Simulation summary

The (010) surface of PtC8S4F12 (P21/c) was studied in r2SCAN+D4, where its E_surf equals 0.1 J/m².

rhombohedral FeMn3Si4 (R3) was studied in r²SCAN, where its mass per unit volume equals 5.96 g/cm3, its E_hull (compound itself excluded from the hull) equals 21 meV per atom, its cohesive energy Ec equals 4.44 eV/atom and its DOS(EF) equals 0.29 per eV per atom.

A native C interstitial (C(i)) in rhombohedral V2NbC2 (R-3m) was studied in r²SCAN, where its Eb of one added C atom equals -0.10 eV, its partial atomic volume of a single added C atom equals 3.4 Å3 and its change in total magnetic moment of the cell on adding one C atom equals 0.00 μ_B.

Zr replacing Ta (ZrTa) in alpha-TaBiO4 was studied in r2SCAN, against HSE06's band edges, where its donor ionization energy equals 3.67 eV, its depth of the defect's deepest level from the nearer band edge equals 0.78 eV and its acceptor energy level EA measured from the top of the valence band equals 0.78 eV.

monoclinic Bi8Ge7MoTe20 (Cm) was studied in r2SCAN+rVV10, where its V/N equals 31 Å3/atom.

the monoclinic GaPt3Pd6(001) surface (P21/m) was studied in r²SCAN, where its WF equals 4.8 eV.

Within r2SCAN+rVV10, Bi2MgTiO6 (R3) is found to have a V/N of 12 Å3/atom.

Cd31Be8IrTe40 (P1) was studied in r2SCAN+rVV10, where its maximum local magnetic moment equals 1.36 μ_B, its μ_0M_s equals 0.00 T and its energy of the lowest non-ferromagnetic order relative to the ferromagnetic state equals -3 meV per magnetic atom.

orthorhombic AlLaO3 (Imma) was studied in r²SCAN, where its mass per unit volume equals 6.51 g/cm3, its E_hull (compound itself excluded from the hull) equals -69 meV per atom and its cohesive energy Ec equals 6.83 eV/atom. Experimentally, AlLaO3 (perovskite, R-3c) has a density of 6.532 g/cm³ (from unit-cell volume).

Within PBEsol, tetragonal AuRu4Sc5 (P4/mmm) is found to have a formation energy of -0.6 eV/atom.

Within r2SCAN+rVV10, the hexagonal SnPt2Y(10-13) surface (P63/mmc) is found to have a WF of 3.9 eV.

monoclinic CoFeV2Zr2 (P21/m) was studied in r²SCAN, where its mass per unit volume equals 7.13 g/cm3, its E_hull (compound itself excluded from the hull) equals 39 meV per atom, its cohesive energy Ec equals 5.14 eV/atom and its DOS(EF) equals 0.84 per eV per atom.